First-principles data

Compound, Symmetry, System, Theory, Electron work function [eV]
Rh2AuSn4, R-3m, "(0001) surface, ending in Sn over Rh", DFT-r2SCAN, 4.1
Hf2TiPd4As4, Pm, "(001) surface, ending in half a plane of As over Pd, Pd, As and Ti", DFT-r2SCAN, 4.8
Y5Pd2In4, Pbam, "(010) surface, ending in Y over In and Y", DFT-r2SCAN, 3.2
AsCoS(001) surface, "Pca2_1, No. 29", "As-terminated, with Co beneath", DFT-r2SCAN, 5.0
B6Si(0001) surface, "R-3m, No. 166", "Si-terminated, with 3 B beneath", DFT-r2SCAN, 4.7
FeNb4P(110) surface, "P4/mcc, No. 124", "terminated by 2 Nb, with Nb beneath", DFT-r2SCAN, 4.0
Ba3Zn4Si2, C2/m, "(001) surface, ending in Zn over Ba", DFT-r2SCAN, 2.5
Bi4Ca2HfSc(100) surface, "P2/m, No. 10", "Bi-terminated, with CaSc beneath", r2SCAN+rVV10, 5.0